First-principles data

compound	symmetry	case	functional	remark	result
α-quartz SiO2	-	oxygen divacancy, charge 0, atom: O with 2 Si at 1.61 Å, 5.3 Å from the defect	r2SCAN ΔSCF	such values missed their lab check	ΔBE(O 1s) vs. defect-free bulk -0.08 eV; initial-state component of the oxygen 1s XPS chemical shift, referenced to the defect-free host -0.10 eV; final-state contribution to the O 1s core-level shift relative to the perfect crystal 0.02 eV
low-density non-crystalline InGaZnO4 (mass density 5.53 g/cm³)	-	O atom (neighbours Ga at 1.84 Å (which has 4 O), Zn at 1.89 Å (4 O), Zn at 1.95 Å (4 O)), defect-free, melt-quenched sample 8	LAK ΔSCF on r2SCAN geometries	not checked against measurements; a learned potential made the glass	O 1s core-level shift (CLS) from the mean O binding energy in the pristine film 0.05 eV
β-phase Ga2O3(-201) with an amorphous Al2O3 overlayer	-	O atom (bonded to 3 Al at 1.78 to 1.93 Å; 2.3 Å from the defect's centre; 4.6 Å into the amorphous Al2O3 from the interface) at an O vacancy (charge 0; 5.4 Å into the amorphous Al2O3 from the interface) in a stack	r2SCAN ΔSCF on HSE06 geometries	atoms' shifts narrowly missed their lab check; one small model of the interface; the glass has partly ordered; includes this model's interface dipole	core-level O 1s binding-energy shift (relative to the mean line inside the β-Ga2O3 without the defect) -0.52 eV
amorphous indium-zinc oxide (1:3 In:Zn)	-	O atom (neighbours Zn at 1.94 Å (which has 4 O), Zn at 1.98 Å (4 O), Zn at 1.99 Å (5 O), Zn at 2.15 Å (4 O); 3.55 Å from the defect) at an O vacancy (charge 0; the missing O was bonded to 4 Zn; nearest metals Zn at 1.5 Å, Zn at 1.9 Å, Zn at 2.2 Å, Zn at 2.3 Å and Zn at 3.3 Å)	r2SCAN ΔSCF	not checked against measurements; a learned potential made the glass; includes a lasting rearrangement of the glass	O 1s core-level shift (CLS) from the mean O binding energy in the pristine film -0.19 eV
amorphous indium-gallium oxide (1:2 In:Ga)	-	O atom (of a hydroxyl; neighbours In at 2.17 Å (which has 5 O), In at 2.23 Å (6 O); H at 0.991 Å; 0.99 Å from the defect) at interstitial H (charge -1; as a hydroxyl; nearest metals In at 2.6 Å, In at 2.8 Å, Ga at 2.9 Å, Ga at 3.0 Å and Ga at 3.4 Å)	HSE06 ΔSCF on r2SCAN geometries	a learned potential made the glass; metals trap two of the electrons, and in HSE06 such forms are almost never as stable as charge +1; without the cell's charged background, about 0.2 eV higher per unit of positive charge	O 1s core-level shift (CLS) from the mean O binding energy in the pristine film 0.19 eV
amorphous indium-zinc oxide (1:2 In:Zn)	-	hydroxyl's O at interstitial H (charge +1)	HSE06 ΔSCF on r2SCAN geometries	a learned potential made the glass; without the cell's charged background, about 0.2 eV higher per unit of positive charge; some sites aren't minima in HSE06; some sites include a lasting rearrangement of the glass	O 1s ⟨ΔEb⟩ over 8 sites (zero at the mean O binding energy of the film without defects) 1.73 eV; O 1s core-level binding energy shift relative to the O average in the defect-free film (minimum over 8 sites) 1.22 eV; O 1s core-level shift (CLS) from the mean O 1s BE of the defect-free film, maximum across 8 sites 2.42 eV
zinc-blende GaAs	F-43m	interstitial O, charge -2, atom: O with 4 Ga at 2.06 Å, part of the defect	HSE06 ΔSCF on r2SCAN geometries	such values missed their lab check; one k-point can split like atoms by about 0.3 eV	O 1s core-level binding energy shift relative to substitutional O on the As site in charge state +1 -2.46 eV
bare Ir(111)	-	O atom (bonded to C, and to Ir of the surface) of intact adsorbed CF3COOH, coverage 0.98 per nm²	PBEsol ΔSCF on r2SCAN+rVV10 geometries	not checked against measurements	O 1s binding energy plus the adsorbate-free surface's work function minus the 1s binding energy of O bonded to C in gaseous CF3COOH -3.36 eV
amorphous In-Ga-Zn oxide (In:Ga:Zn = 4:1:1)	-	O atom (neighbours In at 2.07 Å (which has 5 O), In at 2.10 Å (5 O), In at 2.12 Å (4 O), In at 2.53 Å (6 O); 2.79 Å from the defect) at an O vacancy holding two H (charge 0; as two H on metals; the missing O was bonded to 4 In; nearest metals In at 2.2 Å, In at 2.2 Å, In at 2.2 Å, In at 2.3 Å and In at 3.7 Å)	HSE06 ΔSCF on r2SCAN geometries	not checked against measurements; a learned potential made the glass; includes a lasting rearrangement of the glass	O 1s core-level shift (CLS) from the mean O binding energy in the pristine film -0.02 eV
monoclinic HfO2(001) on amorphous SiO2	-	O atom (bonded to 1 H at 0.97 Å and 2 Hf at 2.12 to 2.15 Å; bonded to the added H; 0.6 Å into the monoclinic HfO2 from the interface) at an O vacancy with added 2 H (charge +2; 0.9 Å into the monoclinic HfO2 from the interface) in a stack	r2SCAN ΔSCF on HSE06 geometries	atoms' shifts narrowly missed their lab check; one small model of the interface	O 1s binding energy shift with respect to the same atom without the defect 3.05 eV
wurtzite ZnO	P63mc	Pb on Zn's site, charge 0, atom: O with 4 Zn at 1.98 to 2.00 Å, 3.3 Å from the defect	r2SCAN ΔSCF	such values missed their lab check	ΔBE(O 1s) vs. defect-free bulk 0.10 eV; initial-state component of the oxygen 1s XPS chemical shift, referenced to the defect-free host 0.16 eV; final-state contribution to the O 1s core-level shift relative to the perfect crystal -0.06 eV
tetragonal SrTiO3	I4/mcm	W atom occupying a Ti lattice site, charge +2, atom: O with 1 W at 1.91 Å, 1 Ti at 2.08 Å and 4 Sr at 2.72 to 2.92 Å, 1.9 Å from the defect	HSE06 ΔSCF on r2SCAN geometries	such values missed their lab check	O 1s core-level shift relative to the same site in the perfect crystal 0.72 eV; O 1s core-level binding energy shift relative to the average over O sites in the perfect crystal 0.72 eV